Computed values

When triclinic Ca4Zr4S7O5 in No. 1 is calculated with DFT-r2SCAN (remark: doubtful: it includes the strain energy of another functional's geometry), the ΔH_mix relative to CaZrO3 (Pnma) and CaZrS3 (Pnma) is 119.7 meV/atom. When Ca2Zr2SO5 in Pmn21 is calculated with DFT-PBEsol (remark: doubtful: it includes the strain energy of another functional's geometry), the ΔH_mix relative to CaZrO3 (Pnma) and CaZrS3 (Pnma) is 46.82 meV/atom.